First-principles data

| formula | space group | system | method | remark | relaxed ΔW_sep per Mn atom (bulk-to-surface E_seg, negative if embrittling) [eV] | relative change in relaxed work of separation with respect to the pure crystal [%] | relaxed work of separation W_sep (both surfaces combined) [J m-2] |
|---|---|---|---|---|---|---|---|
| TaN | P-6m2 | cleavage through a sheet of Mn on Ta sites in the (10-10) plane, WC-type structure, 2.95 Mn per nm² or 1 per 4 primitive cells of the plane, neutral cell, cut between atomic planes 1.70 Å apart, with N outermost on one side and Ta on the other | PBEsol on rescaled r2SCAN geometries | not checked against measurements; may be of another magnetic state; the clean faces are a reconstruction, which may need heat to form | -0.13 | -1.4 | 4.14 |